| Crystal | Symmetry | Case | Functional | Median optical transition energy E_med [eV] |
|---|---|---|---|---|
| K2O5Sn2 | #12 | - | DFT-r2SCAN | 8.877 |
| AlCa2O6Ta | #225 | same cell size and shape as Sr2AlTaO6 | HLE17 | 7.809 |